Compound, System, Functional, Remark, "Migration energy for long-range transport measured from the global-minimum site, charge state +1 [eV]"
H interstitial in amorphous In-Hf-Zn-O (In:Hf:Zn = 3:1:2), "145-atom cell, configuration 1", HSE06 (relaxed in HSE06), "a learned potential made the glass; the activation energy is too high, to judge by measurements on In-Ga-Zn oxides", 1.14